Calculated properties

Calculations on a C atom (bonded to 3 F and C; one of 2 alike) of intact adsorbed hexafluoroacetylacetone (enol) on (110) surface of molybdenum with a 2×1 superstructure of oxygen in threefold hollows at half-monolayer coverage (coverage 0.89 per nm²) with PBEsol ΔSCF on r2SCAN+rVV10 geometries (remark: not checked against measurements; at best metastable, as a reacted form is lower) yield a core-level C 1s binding-energy shift (relative to C bonded to 3 F and C in gaseous Hhfac, 1.34, 1.34, 1.34 and 1.52 Å from its heavy neighbours, after adding the adsorbate-free surface's work function) of -2.25 eV.
With HSE06 on r2SCAN geometries, we obtain for a Zn atom (neighbours O at 1.86, 1.87 and 1.94 Å; nearest metal Zn at 3.07 Å; 2.03 Å from the defect) at an O vacancy (charge +2; the missing O was bonded to 1 In and 3 Zn; nearest metals In at 2.0 Å, Zn at 2.0 Å, Zn at 2.3 Å, Zn at 3.1 Å and Zn at 3.2 Å) in low-density non-crystalline InGaZnO₄ (mass density 4.75 g/cm³) (remark: such values missed their lab check; a learned potential made the glass) a ⁶⁷Zn quadrupole coupling C_Q (eQV_zz/h) of 57.6 MHz and a quadrupolar asymmetry of 0.34.